[HSE03] tungsten ditelluride (P-6m2), -1% (0001) biaxial strain: computed E_gap = 1.22 eV; vs expt.: WTe2 (1T', 6-layer polytype): band gap = 0.06 eV (quantum spin Hall monolayer on bilayer graphene/6H-SiC, ARPES)
[PET-OMat-S (machine-learned potential)] Mn4Se2STe (I-42m) (remark: not the ground state): C44 = 21.91 GPa, VRH Poisson's ratio = 0.339, v_L (polycrystal) = 3.837 km/s, transverse wave speed c_T in a polycrystalline solid = 1.894 km/s, Debye temperature derived from elastic moduli = 212.5 K
[DFT-r2SCAN] Ba2Cu4Sn3Bi (P-4m2), -1% (100) biaxial strain: atomic volume = 23.8 Å^3/atom
[DFT-PBEsol] LiLa2RuO6 (P2_1/c), -1.2% (001) biaxial strain: onset energy of strong light absorption (abs. coeff. 10/μm) = 1.887 eV, 589 nm reflectivity = 32.68 %, n at 589 nm = 3.263, extinction coefficient k at 589 nm = 1.103, n at 193 nm = 2.306, extinction coefficient k at 193 nm = 1.356
[rev-vdW-DF2] tellurium tetraiodide (I4_1/amd), ε_[001] = +0.75%, uniaxial: CBM effective mass = 1.06 mₑ
[DFT-PBEsol] CsRbNa4As2 (Pmm2): lowest optical phonon frequency at Γ (imaginary shown as negative) = 47.21 cm^-1
[MS-PBEl] Hf4N (Cmce), pressurized to 5 GPa: electronic DOS in a window of about ±0.2 eV centered on the Fermi energy = 0.574 states/eV per atom
[DFT-HSE06] PdCu2Al (P4/mmm): computed E_gap = 0.00 eV
[SevenNet-0 (machine-learned potential)] BaYAlO4 (Imma): lowest optical phonon frequency at Γ (imaginary shown as negative) = 58.48 cm^-1
[DFT-r2SCAN] Bi2RuNiO6 (P4/mmm): magnetization M = 0.38 μ_B/atom
[DFT-PBEsol] In6N5As (P31m), ε_[11-20] = -1.6%, uniaxial: atomic volume = 17.0 Å^3/atom
[DFT-PBEsol] Cu2Bi2ZrO4SeS (Cmcm): atomic volume = 14.7 Å^3/atom
[HSEsol] Sc2ZrO (P63/mmc): electronic DOS in a window of about ±0.2 eV centered on the Fermi energy = 0.592 states/eV per atom
[DFT-r2SCAN] TiCr2NbO8 (C222), at 6 GPa: computed E_gap = 0.00 eV
[DFT-r2SCAN] PdIn (Pm-3m), +3.6% biaxial strain in the (110) plane (remark: doubtful): mean Fermi velocity ⟨v_F⟩ = 10.56 10⁵ m/s
[DFT-HSE06] molybdenum disulfide (R-3m): electronic DOS in a window of about ±0.2 eV centered on the Fermi energy = 0.355 states/eV per atom, mean Fermi velocity ⟨v_F⟩ = 4.181 10⁵ m/s